Calculated properties

rev-vdW-DF2 predicts that BH3* + Cl* → BH2* + HCl* on Ir(111) (7.8 Cl/nm² precoverage) (cell cross-section 1.03 nm^2) (remark: this method missed its lab check on clean surfaces' barriers; the layer rearranges into a higher form than its reference, and a lower one may exist; an adsorbed state may be short-lived; the search may have missed a lower arrangement of the layer; further bonds break past the saddle) has a reverse reaction barrier with respect to separately adsorbed products of 0.77 eV.